An O atom (neighbours Ga at 1.86 Å (which has 4 O), Zn at 1.98 Å (4 O), Zn at 2.24 Å (4 O), In at 2.25 Å (5 O); 2.43 Å from the defect) at an O vacancy (charge +2; the missing O was bonded to 2 In, 1 Ga and 1 Zn; nearest metals Ga at 2.1 Å, In at 2.4 Å, Zn at 2.6 Å, In at 2.8 Å and Zn at 3.2 Å) in InGaZnO₄ with an amorphous structure was studied in r²SCAN ΔSCF (remark: not checked against measurements; a learned potential made the glass; includes a lasting rearrangement of the glass; without the cell's charged background, about 0.2 eV higher per unit of positive charge), where its EB(O 1s) − ⟨EB(O 1s, defect-free film)⟩ equals 0.65 eV.